orthorhombic MoTa (Cmmm) | PBE | DOS within ~0.4 eV of EF 0.697 states/eV per atom